According to DFT-PBE, MoTaW2 (Ama2) (remark: doubtful: it includes the strain energy of another functional's geometry) has an energy of mixing from WMo and WTa in the Ama2 structure of 10.21 meV/atom.